Calculated properties

BaNd2Mn2O7 (barium neodymium manganese oxide) (space group I4/mmm, no. 139); r²SCAN+U; spin polarization of the current: 100 %
Na3U2TiS6 (sodium uranium titanium sulfide) (space group C2/m, no. 12); r²SCAN; spin polarization of the current: 100 %